Formula  System  Functional  Remark  Result
*(CH₃)₃CNH₂ → *CH₃C(CH₂)(CH₃)NH₂ + *H on CH₂CHCH₂*-precovered Ru(0001), 2.9 CH₂CHCH₂* nm⁻²  surface cell area 1.02 nm²  rev-vdW-DF2  this method missed its lab check on clean surfaces' barriers; any barrier to entering the layer is left out  saddle-point energy with respect to the gaseous reactant -0.29 eV
cyclo[CH₂CH₂CH₂CH₂CH₂CH₂CH₂CH₂]* → cyclo[CH₂CH₂CH₂CH₂CH₂CH₂CH₂CH]* + H* step on η2-CuAl(001) (Al/Cu termination, axes b < c < a)  -  RPBE//rev-vdW-DF2  -  saddle-point energy with respect to the gaseous reactant 1.89 eV
reaction Mo((CH3)3CN)2(N(CH3)2)2* → Mo(CH3C(CH2)(CH3)N)((CH3)3CN)(N(CH3)2)2* + H* on Si-terminated tetragonal MoSi2(112) precovered with 4.8 H per nm²  surface cell area 1.65 nm²  RPBE//rev-vdW-DF2  -  saddle-point energy with respect to the gaseous reactant 2.34 eV
*HCHO → *CH₂ + *O on PF₃*-precovered Rh(111), 3.0 PF₃* nm⁻²  surface cell area 1.01 nm²  r²SCAN+rVV10//rev-vdW-DF2  the same calculation in rev-vdW-DF2 missed its lab check on clean surfaces' barriers; any barrier to entering the layer is left out; the slab's lower magnetic state isn't used  saddle-point energy with respect to the gaseous reactant -0.30 eV
the reaction Si3H8* → SiH3SiH2SiH2* + H* on Ru/Si-terminated CsCl-type RuSi(110) precovered with 7.2 Cl per nm²  0.97 nm² cell  rev-vdW-DF2  this method missed its lab check on clean surfaces' barriers; the barrier may be too high, as the path starts above the reactants' lowest state; the saddle has no imaginary mode on a rigid slab; the surface itself rearranges; the layer rearranges into a higher form than its reference, and a lower one may exist; any barrier to entering the layer is left out; the saddle is mainly another motion than the bond's breaking  saddle-point energy with respect to the gaseous reactant -1.13 eV
dissociation of adsorbed Si₃H₈ into adsorbed SiH₃SiH₂SiH₂ and H on PF₃-precovered Ni/Si-terminated NiSi(111) (2.6 PF₃/nm²)  surface cell area 1.16 nm²  rev-vdW-DF2  this method missed its lab check on clean surfaces' barriers; any barrier to entering the layer is left out  saddle-point energy with respect to the gaseous reactant -0.25 eV
the reaction SiHCl3* → SiHCl2* + Cl* on Si-terminated NbSi2(10-12) precovered with 9.1 Cl per nm²  1.53 nm² cell  rev-vdW-DF2  this method missed its lab check on clean surfaces' barriers; the layer has a lower arrangement that the search missed; the surface itself rearranges; counts from the reactant's rearranged layer; the top may be too high, as its layer is in a higher form than the reactant's; the search may have missed a lower arrangement of the layer; may include a further rebuilding of the surface  saddle-point energy with respect to the gaseous reactant 1.81 eV
surface reaction Si₃H₈(ad) → SiH₃SiH₂SiH₂(ad) + H(ad) on the Si termination of tetragonal WSi₂(112) in the presence of preadsorbed Si (14.5 atoms per nm²)  surface cell area 1.24 nm²  rev-vdW-DF2  this method missed its lab check on clean surfaces' barriers; the barrier may be far too high, as the path may not begin at the reactant's lowest pose; the search may have missed a lower arrangement of the layer  saddle-point energy with respect to the gaseous reactant -0.17 eV; ΔETS relative to the clean surface (gas-phase reference for both) 0.11 eV
reaction Ti(C6H6)2* → Ti(cyclo[CCHCHCHCHCH])(C6H6)* + H* on Si-terminated C54-TiSi2(111) precovered with 13.2 H per nm²  surface cell area 1.82 nm²  rev-vdW-DF2  this method missed its lab check on clean surfaces' barriers; the layer has a lower arrangement that the search missed; the surface itself rearranges; counts from the reactant's rearranged layer; the search may have missed a lower arrangement of the layer; may include a further rebuilding of the surface; any barrier to entering the layer is left out  saddle-point energy with respect to the gaseous reactant 0.16 eV
reaction Cu(dmap)2* → Cu(dmap)* + dmap* on Al-terminated θ-CuAl2(001) precovered with 2.7 CH3CH(CH2)CH3 per nm²  1.83 nm² cell, dmap: 1-dimethylamino-2-propoxide  rev-vdW-DF2  this method missed its lab check on clean surfaces' barriers; the surface itself rearranges; the layer rearranges into a higher form than its reference, and a lower one may exist; the search may have missed a lower arrangement of the layer; any barrier to entering the layer is left out  saddle-point energy with respect to the gaseous reactant -4.02 eV
the reaction H2O2* → OOH* + H* on Ir(111) precovered with 2.9 CH2CHCH2 per nm²  1.03 nm² cell  r²SCAN+rVV10//rev-vdW-DF2  the same calculation in rev-vdW-DF2 missed its lab check on clean surfaces' barriers; any barrier to entering the layer is left out  saddle-point energy with respect to the gaseous reactant -0.24 eV
TiBr₄* → TiBr₃* + Br* over Al-terminated Al₃Ti(110) in the presence of 7.1 CH₃ per nm²  surface cell area 1.4 nm²  r²SCAN+rVV10//rev-vdW-DF2  the same calculation in rev-vdW-DF2 missed its lab check on clean surfaces' barriers; the layer has a lower arrangement that the search missed; the search may have missed a lower arrangement of the layer; the layer is metastable; getting through the layer probably has a higher barrier  saddle-point energy with respect to the gaseous reactant 0.56 eV
the reaction IrF6* → IrF5* + F* on Si-terminated IrSi(011) (axes b < a < c) precovered with 7.6 Si per nm²  1.57 nm² cell  r²SCAN+rVV10//rev-vdW-DF2  the same calculation in rev-vdW-DF2 missed its lab check on clean surfaces' barriers; the surface itself rearranges; further bonds break past the saddle  saddle-point energy with respect to the gaseous reactant -6.37 eV
elementary step Co(CH₂CHCH₂)(CO)₃* → Co(CH₂CHCH₂)(CO)₂* + CO* on CoSi(100) (Co/Si termination) precovered with 15.4 H per nm²  surface cell area 1.56 nm²  rev-vdW-DF2  this method missed its lab check on clean surfaces' barriers  saddle-point energy with respect to the gaseous reactant -0.37 eV
reaction AlH2(EtCp)* → AlH2* + (EtCp)* on Al-terminated Ni2Al3(10-11)  -  optB88-vdW//rev-vdW-DF2  the same calculation in rev-vdW-DF2 missed its lab check  saddle-point energy with respect to the gaseous reactant -2.03 eV
reaction Ni(dmap)2* → Ni(dmap)* + dmap* on Al/Ni-terminated NiAl(110) precovered with 1.8 dmap per nm²  1.64 nm² cell, dmap: 1-dimethylamino-2-propoxide  RPBE//rev-vdW-DF2  the layer rearranges into a higher form than its reference, and a lower one may exist; the search may have missed a lower arrangement of the layer; any barrier to entering the layer is left out; DFT didn't follow the whole path  saddle-point energy with respect to the gaseous reactant 2.40 eV